Simulation summary

Within HSE06-D3(BJ)//r²SCAN+rVV10 with a CCSD(T) cluster correction, the etch step (*N)SiF3 + H2O(g) → *NH + SiF3(OH)(g) (H2O breaking the last Si-N back bond; once the site has reacted with 2 HF; the site also has a dative bond to *NH2) on amorphous Si3N4 with 4.3 NH2 and 4.3 NH per nm² (at the Si that starts bonded to F at 1.61, F at 1.61, F at 1.63, N at 1.73 and N at 2.15 Å, whose 1.73 Å bond breaks, 1.16 nm² cell) (remark: r2SCAN+rVV10 missed its lab check on barriers; its edge-sharing tetrahedra may be unusually reactive; one patch of a glass that a learned potential made; one site of one small amorphous model; the surface is metastable, as it has a lower form) is found to have an activation energy from the adsorbed state of 1.33 eV, a ΔE‡ measured from the separated reactants of 0.94 eV and a backward activation energy E<sub>a</sub>,b (adsorbed products as reference) of 1.74 eV. Within HSE06-D3(BJ)//r²SCAN+rVV10, the reaction Si2H6(g) → Si2H5* + H* (dissociative adsorption) at the two atoms of one dimer (bare Si and bare Si) on clean Si(001)-2×1 with −3.0% in-plane biaxial strain (in-plane supercell area 2.22 nm²) (remark: r2SCAN+rVV10 missed its lab check on barriers) is found to have an activation energy from the adsorbed state of 0.22 eV, an apparent barrier referenced to separated reactants of -0.62 eV, an activation energy for the back reaction of 2.08 eV and a ΔE‡_overall, largest rise from any state to a subsequent one of 0.22 eV. The ligand transfer O* + CCl4 → O-CCl3* + Cl*, which hands Cl to a top Si atom (originally bonded to 4 O) on amorphous SiO2 with 1.4 free OH per nm² (1.45 nm² cell) was studied in RPBE//r²SCAN+rVV10 (remark: not checked against measurements; one patch of a glass that a learned potential made; the saddle may be that of another motion; the site is in a strained three-membered ring; the surface is metastable, as it has a lower form), where its activation energy from the adsorbed state equals 2.39 eV, its energy of the TS referenced to the separated reactants equals 2.74 eV, its energy barrier for the back reaction equals 3.14 eV and its max_(i<j) (E<sub>j</sub> − E<sub>i</sub>) along the reaction path equals 2.74 eV. Within r²SCAN+rVV10, the reaction H* + H* → H2(g) (recombinative desorption) at neighbouring atoms of two dimers in one row (Ge-H and Ge-H) on H-covered Si(001)-2×1 (2.36 nm² cell) (remark: this method missed its lab check on barriers) is found to have an activation energy barrier (E<sub>a</sub>) of 1.69 eV, an energy barrier of the reverse surface reaction, from adsorbed products of 0.03 eV and an overall kinetic barrier for reaction and desorption (largest cumulative climb between any state and a later one) of 1.72 eV. Within r²SCAN+rVV10, the ligand transfer O* + SO2Cl2 → O-SO2Cl* + Cl*, which hands Cl to a top Al atom (originally bonded to 3 O) on bare a-Al<sub>2</sub>O<sub>3</sub> slab (1.11 nm² slab cell) (remark: not checked against measurements; a higher saddle may lie on the way; one patch of a glass that a learned potential made) is found to have an activation energy from the adsorbed state of 0.70 eV, an energy of the TS referenced to the separated reactants of -0.26 eV, an energy barrier for the back reaction of 2.49 eV and a max_(i<j) (E<sub>j</sub> − E<sub>i</sub>) along the reaction path of 0.70 eV. Within rev-vdW-DF2//r²SCAN+rVV10, the reaction Ge-H* + ZnEt2 → Ge-ZnEt* + C2H6 (ligand exchange on a hydrogen-ended surface) on H-saturated Ge(100)-(2×1) dimer surface, one H per dimer atom (in-plane supercell area 1.28 nm²) (remark: not checked against measurements) is found to have an activation energy from the adsorbed state of 1.05 eV, an apparent barrier referenced to separated reactants of 0.60 eV, an energy barrier of the reverse surface reaction, from adsorbed products of 2.05 eV and an overall kinetic barrier for reaction and desorption (largest cumulative climb between any state and a later one) of 1.05 eV.